ZnRu4La2Ge3 [#115]
functional: hybrid DFT (HSE06)
density of states within about 0.2 eV of the Fermi level: 0.309 states/eV per atom

WV3 [#225]
functional: DFT (r2SCAN)
density of states within about 0.2 eV of the Fermi level: 1.338 states/eV per atom
mean Fermi velocity: 4.451 10⁵ m/s
Drude plasma energy (mean over directions): 7.857 eV
resistivity times mean free path, ρλ (mean over directions): 4.278 10⁻¹⁶ Ω m²

TaS2 [R-3m], -2.4% uniaxial strain along [1-100]
functional: r2SCAN+D3(BJ)
density of states within about 0.2 eV of the Fermi level: 0.476 states/eV per atom
mean Fermi velocity: 5.556 10⁵ m/s
energy relative to the unstrained cell: 5.946 meV/atom
uniaxial stress, positive in tension: -4.148 GPa

ZnCuLa4 [#123]
functional: hybrid DFT (HSE06)
remark: doubtful
density of states within about 0.2 eV of the Fermi level: 0.767 states/eV per atom